## Mo(acac)3 adsorbed on Mo(110) precovered with 8.0 CO per nm², 1.75 nm² cell, acac: acetylacetonate
rev-vdW-DF2 results
d_max(C-O) within the adsorbate: 1.40 Å

## bare Al(111) substrate, ordered monolayer of the thiol C6HF5S (R-SH → RS* + ½ H2, R = pentafluorophenyl), 4.15 molecules per nm², 2 per cell
rev-vdW-DF2 results
average number of bonds anchoring the adsorbate to the surface: 2.5 per molecule
avg. bond length, adsorbate S to substrate Al: 2.54 Å

## unsupported (011) nanosheet comprising 8 cationic layers of orthorhombic Pca21-ZrO2, polar axis c, with 4 H2O taken up on each face and 1 × (H⁺ taken off on the positive face and H⁺ added on the negative face) per 38 Å² cell
one-shot HSE06 on r²SCAN+rVV10 orbitals and geometries results
remark: not checked against measurements; some molecules are loosely bound and turn easily; sensitive to the arrangement of H; the k-mesh can miss a band edge
electron affinity E_vac − E_C on the side with negative bound polarization charge: 0.81 eV

## reaction Ni(acac)2(g) + SiH3CH3(g) → NiSi(s) + 2 Hacac(g) + 1/5 CH2CCHCCH(g) + 8/5 H2(g), Hacac: acetylacetone (enol), acac: acetylacetonate
CCSD(T) with measured sublimation enthalpies and rev-vdW-DF2's formation energy of the solid results
ΔH_rxn(298 K): 0.08 eV

## H_i defect in amorphous Sn-Zn oxide, cation ratio Sn:Zn = 1:1, 155-atom sample no. 3, Fermi level at the conduction band minimum, against ½H2
hybrid DFT (HSE06) results
remark: a learned potential made the glass; not checked against measurements
site-minimum formation energy, charge +1: -1.14 eV
lowest formation energy over sites at charge -1, considering only hydride configurations at -1: 1.07 eV

## crystalline InGaZnO4 (R3m) containing 4.9×10²⁰ cm⁻³ of substitutional Hf on 4% of the Zn positions, crystal with Ga and Zn in separate layers, periodic array of neutral dopants, at the undoped r2SCAN lattice, no spin-orbit coupling
TASK on r²SCAN geometries results
remark: not checked against measurements
dopant-induced VB edge shift (host-core reference): -0.034 eV
unfolded spectral weight of the valence band maximum: 84 %
Hf contribution to the valence band maximum: 0.1 %
dopant-induced CB edge shift (host-core reference): -0.068 eV
CBM spectral weight: 99 %
fraction of the conduction band edge state on hafnium: 0.4 %

## thermal ALD of ZrSi2 on ZrSi2(021) with Si termination (lattice axes c < a < b), Zr(N(CH3)2)4 then Si2H6, doses: 10 Pa for 2 s then 100 Pa for 10 s, with 5 s purges
a mean-field microkinetic model on rev-vdW-DF2 (worse than guessing on published processes) results
remark: this model missed its lab check; growth from the precursor alone may be false; the model has no sink for the precursor's carbon, so any that stays limits growth; unlimited, CVD-like growth from an endless supply of gas, with solid C favoured; the precursor alone deposits more if its residues can form a compound; not yet steady
net growth per cycle (GPC) of Si at 400 °C: 1.3 atoms/nm²
net growth per cycle (GPC) of Zr at 400 °C: 0.65 atoms/nm²

## gas-phase abstraction from NbI5 by SiCl3 to form NbI4 and SiCl3I
ωB97X-D3(BJ) results
Hirshfeld charge of Nb in the first product: 0.40 e
length of the newly formed Si–I bond in the second product: 2.39 Å
Mayer bond order between the newly bonded Si and I atoms in the second product: 1.24
Si Hirshfeld charge (product 2): 0.29 e

## near-interface H interstitial in the m-ZrO2(001)/a-SiO2 stack, 1.5 Å into the amorphous SiO2 from interface 1, bonded to 1 O at charge +1, bonded to 1 Si at charge -1, Fermi level at the VBM of monoclinic ZrO2, against H2 molecules
hybrid DFT (HSE06) results
remark: one site in one model; the H stays a proton, with its electrons on the stack's own atoms; not checked against measurements
E_f (q = 0): 1.26 eV

## clean GaN(10-10), ordered monolayer of the phosphonic acid C8H19O3P (R-PO(OH)2 → RPO3H* + H*, R = octyl, H* on a surface anion), 2.43 molecules per nm², 2 per cell
r²SCAN+rVV10 on rev-vdW-DF2 geometries results
remark: not checked against measurements; protons moved, so the layer isn't quite the equation's product
average reaction energy per adsorbate (uncoated surface and gas as reference, negative = favourable): -6.02 eV

## near-interface V_O–F defect in the a-SiO2/β-Ga2O3(-201) stack, 1.0 Å into the β-Ga2O3 from interface 1
DFT (r2SCAN) results
remark: one site in one model; not checked against measurements
E_b(F) at constant q = +1 (vs. free F atom, E_b > 0 means bound): 6.95 eV
binding energy (positive if bound) relative to a free F atom (Fermi level at the VBM of β-Ga2O3): 3.92 eV
binding energy (positive if bound) relative to a free F atom (Fermi level at mid-gap of β-Ga2O3): 5.43 eV
binding energy (positive if bound) relative to a free F atom (Fermi level at the CBM of β-Ga2O3): 6.47 eV

## Au(111) surface carrying 6.9 adsorbed fluorine atoms per nm², with no termination before adsorption, reaction F(g) → F(surface), 0.87 nm² cell
RPBE//r²SCAN+rVV10 results
remark: r2SCAN+rVV10 missed its lab check; a rebuilt layer, which a real surface needn't reach
mean reaction energy between zero coverage and this coverage: -2.35 eV